{"compound": "bare tungsten(110)", "system": "reaction Hf(NMe2)4 → C8H23HfN4* + H* (by C-H scission; Hf(NMe2)4 = tetrakis(dimethylamido)hafnium) at a full inhibitor layer of phenol (bound by phenol → C6H5O* + ½ H2; 2.7 per nm²), 1.48 nm² cell", "method": "optB88-vdW//r2SCAN+rVV10", "remark": "not checked against measurements", "ΔE‡ relative to the separated reactants [eV]": -0.31, "transition-state energy relative to the adsorbed state [eV]": 0.87, "TS energy on the inhibited surface relative to that on the uninhibited surface, each at its best site [eV]": 2.61}